| Compound | Space group | Method | Result |
|---|---|---|---|
| C7H16NPSi | No. 11 | r2SCAN+rVV10 | EFG Vzz (P) 8.56 ×10²¹ V/m²; EFG asymmetry parameter η at the P site 0.05 |
| UGe2 | Cmmm | r2SCAN meta-GGA | NN Ge–Ge separation 2.62 Å; distance between the nearest uranium and germanium atoms 2.96 Å |
| K3BiPu2O9 (potassium bismuth plutonium oxide) | No. 8 | r2SCAN shifted to the HSE06 gap | static refractive index n(0) 2.27; optical dielectric constant 5.15; index of refraction n for 589 nm light 2.64; birefringence Δn at long wavelengths 0.194; 589 nm birefringence 0.446; direct optical absorption onset E_onset at 1 μm⁻¹ 2.19 eV |
| C20H14S2 | No. 2 | r2SCAN+SOC | r2SCAN-calculated gap including spin-orbit effects 2.21 eV |
| LaCuAgSn2 intermetallic | No. 119 | r2SCAN meta-GGA | average interband contribution to Im(ε) in the 800–2500 nm range 27 |
| AgCuIn2Te4 (silver copper indium telluride) | No. 121 | r2SCAN+SOC | hole-band spin splitting 0.00 meV; valence-band linear Rashba/Dresselhaus spin-splitting coefficient 0.61 eV Å; conduction-band spin splitting Δc 0.00 meV; spin-splitting strength α in the conduction band 0.32 eV Å |
| Cu3Ir3S8 (copper iridium sulfide) | No. 166 | r2SCAN meta-GGA | ⟨V_Bader⟩(Cu) 12.7 Å^3; ⟨V_Bader⟩(Ir) 15.1 Å^3; ⟨V_Bader⟩(S) 19.3 Å^3 |
| AsLi2NPu | No. 140 | r2SCAN meta-GGA | absolute value of the nuclear quadrupole coupling constant of arsenic 19.9 MHz; position of the highest-frequency peak in the arsenic NQR spectrum 10.4 MHz; EFG Vzz (N) 1.19 ×10²¹ V/m²; EFG asymmetry parameter η at the N site 0.19; absolute value of the nuclear quadrupole coupling constant of nitrogen 0.588 MHz; position of the highest-frequency peak in the nitrogen NQR spectrum 0.469 MHz |
| Ca3GaAl intermetallic | No. 63 | r2SCAN meta-GGA | interband imaginary permittivity ε″ at 0.5 eV 37; interband imaginary permittivity ε″ at 0.75 eV 30; interband imaginary permittivity ε″ at 1 eV 21; interband imaginary permittivity ε″ at 1.25 eV 22; interband imaginary permittivity ε″ at 1.5 eV 16; interband imaginary permittivity ε″ at 2 eV 11 |
| Co4InSe8 (cobalt indium selenide) | No. 216 | r2SCAN meta-GGA | rigidity modulus 12.1 GPa; Young's modulus E 34.2 GPa; Poisson's ratio 0.42; D_calc 6.09 g/cc; B 67.5 GPa; universal anisotropy index (5G_V/GR + KV/KR − 6) 0.40 |
| Ca2YIn9 intermetallic | No. 123 | r2SCAN meta-GGA | average volume per atom 25.3 Å³ per atom |
| BaCaMgZn intermetallic | No. 216 | r2SCAN meta-GGA | CIE L* 81; redness (a*) -2; yellowness (b*) 6; CIE 1976 a,b chroma 7 |